| Formula | Case | Theory | Remark | Result |
|---|---|---|---|---|
| clean Ru(0001) | surface Ru atom (bonded to 9 Ru, and to 2 C of the adsorbate; 0.1 Å above the adsorbate-free surface's top heavy atom; one of 2 alike) beside reacted thiophene (rearranged), 0.99 nm⁻² coverage | r²SCAN ΔSCF on r²SCAN+rVV10 geometries | its lab check passed, but had no case like this; other products may be lower | Ru 3d5/2 binding energy (referenced to the Fermi level, calibrated to one measured line) 279.66 eV; binding energy offset of the ruthenium 3d5/2 photoemission peak from the substrate's own peak -0.33 eV; Ru 3d5/2 BE shift from the substrate line (initial-state part only) -0.34 eV; final-state term of ΔE_B(Ru 3d5/2) relative to the substrate peak 0.01 eV |
| bare RuAl(110) | surface Ru atom (bonded to 6 Al and 4 Ru, and to 2 C of the adsorbate; 0.1 Å above the adsorbate-free surface's top heavy atom; one of 2 alike) beside intact adsorbed benzotriazole, coverage 1.00 per nm² | RPBE ΔSCF on r²SCAN+rVV10 geometries | its lab check passed, but had no case like this; its calibration, in a metal, may not carry over | Ru 3d5/2 binding energy (referenced to the Fermi level, calibrated to one measured line) 278.97 eV |